Calculations on rhombohedral La8SiTe4S3 (space group R-3m, no. 166) with r2SCAN+rVV10 yield a La 5d contribution to N(EF) in states per eV per La atom of 0.68, a La 4f contribution to N(EF) in states per eV per La atom of 0.13, a Si 3p contribution to N(EF) in states per eV per Si atom of 0.13, a Te 5s contribution to N(EF) in states per eV per Te atom of 0.002, a Te 5p contribution to N(EF) in states per eV per Te atom of 0.078 and a S 3p contribution to N(EF) in states per eV per S atom of 0.039.